Simulation summary

When monoclinic Cs₂In₂TeS₃ in C2/c, monoclinic is calculated with r2SCAN+rVV10, the energy of formation is -1.13 eV/atom.
We ran HSE06 on orthorhombic Zn₂BeTe₃ in Imm2, orthorhombic and found that its energy of formation is -0.56 eV/atom.
We ran r²SCAN on Cs2PbSi in P-42c and found that its energy of formation is -0.27 eV/atom.
When Cu2MgHfO4 in P2/m is calculated with r²SCAN, the energy of formation is -2.30 eV/atom.
We ran r²SCAN on cubic MgAl₃Si₅ in P-43m, cubic and found that its energy of formation is 0.18 eV/atom.
We ran HSE06 on Th2N2S in P-3m1 and found that its energy of formation is -2.16 eV/atom.
We ran PBEsol on La5Mg in P4/mmm and found that its energy of formation is -0.02 eV/atom.
When cubic ThFe₄Sb₁₂ in Im-3, cubic is calculated with PBEsol, the energy of formation is -0.25 eV/atom.